Calculated properties

crystal & system & theory & remark & result \\
\hline
amorphous indium-zinc oxide (1:2 In:Zn) & Zn atom (bonded to 4 O at 1.87 to 2.09 Å), undefected host, quenched structure no. 6 & r2SCAN with semicore states & such values missed their lab check; a learned potential made the glass & quadrupole coupling C_Q of ⁶⁷Zn 26.9 MHz \\
amorphous gallium-zinc oxide (1:5 Ga:Zn) & Zn atom (bonded to 4 O at 1.91 to 2.03 Å), undefected host, quenched structure no. 7 & LAK on r2SCAN geometries & such values missed their lab check; a learned potential made the glass & quadrupole coupling C_Q of ⁶⁷Zn -18.0 MHz \\
amorphous InGaZnO4 & Zn atom (bonded to 4 O; 1.87 Å from the defect) at an O vacancy (charge +2; the missing O was bonded to 1 In, 1 Ga and 2 Zn; nearest metals Zn at 1.9 Å, Ga at 2.0 Å, Zn at 2.4 Å, In at 2.5 Å and Ga at 3.2 Å) & r²SCAN & such values missed their lab check; a learned potential made the glass & quadrupole coupling C_Q of ⁶⁷Zn 20.6 MHz; field-gradient asymmetry η 0.57 \\
amorphous gallium-zinc oxide (1:1 Ga:Zn) & Zn atom (with a share of the trapped electrons; neighbours O at 1.88, 2.09 and 2.23 Å; nearest metal Ga at 2.34 Å; 1.87 Å from the defect) at an O vacancy (charge 0; the missing O was bonded to 2 Ga and 1 Zn; nearest metals Ga at 1.4 Å, Zn at 1.9 Å, Ga at 2.0 Å, Ga at 3.3 Å and Ga at 3.4 Å) & LAK on r2SCAN geometries & such values missed their lab check; a learned potential made the glass & quadrupole coupling C_Q of ⁶⁷Zn -34.1 MHz; field-gradient asymmetry η 0.64 \\
amorphous In-Ga-Zn oxide (In:Ga:Zn = 2:1:3) & Zn atom (bonded to 4 O; 3.44 Å from the defect) at interstitial H (charge +1; as a hydroxyl; nearest metals Ga at 2.5 Å, In at 2.5 Å, Ga at 2.8 Å, Zn at 2.9 Å and In at 2.9 Å) & LAK on r2SCAN geometries & such values missed their lab check; a learned potential made the glass & quadrupole coupling C_Q of ⁶⁷Zn 24.4 MHz \\
amorphous gallium-zinc oxide (1:2 Ga:Zn) & Zn atom (bonded to 4 O; to 3 O without the defect; 3.66 Å from the defect) at an O vacancy holding two H (charge 0; as two H on metals; the missing O was bonded to 2 Ga and 1 Zn; nearest metals Zn at 1.7 Å, Ga at 2.3 Å, Ga at 2.3 Å, Zn at 3.4 Å and Ga at 3.4 Å) & r²SCAN & such values missed their lab check; a learned potential made the glass; the sign means little, as η is near 1 & quadrupole coupling C_Q of ⁶⁷Zn 30.9 MHz; field-gradient asymmetry η 0.95 \\
amorphous In-Ga-Zn oxide (In:Ga:Zn = 1:3:6) & Zn atom (bonded to 4 O; 3.46 Å from the defect) at an O vacancy with one H 3.6 Å away (charge -1; as H on metal; the missing O was bonded to 4 Zn; the metals nearest to the vacant site are Zn at 1.6 Å, In at 1.6 Å, Zn at 1.9 Å, Zn at 3.3 Å and Zn at 3.5 Å) & HSE06 on r2SCAN geometries & such values missed their lab check; a learned potential made the glass; metals trap two of the electrons, and in HSE06 such forms are almost never as stable as charge +1 & quadrupole coupling C_Q of ⁶⁷Zn 20.2 MHz \\
amorphous gallium-zinc oxide (2:1 Ga:Zn) & Zn atom (bonded to 4 O; 3.73 Å from the defect) at interstitial H (charge -1; as H on metal; nearest metals Zn at 1.7 Å, Ga at 1.7 Å, Ga at 2.8 Å, Ga at 3.0 Å and Ga at 3.4 Å) & LAK on r2SCAN geometries & such values missed their lab check; a learned potential made the glass; usually not the lowest form at this charge & quadrupole coupling C_Q of ⁶⁷Zn 15.7 MHz \\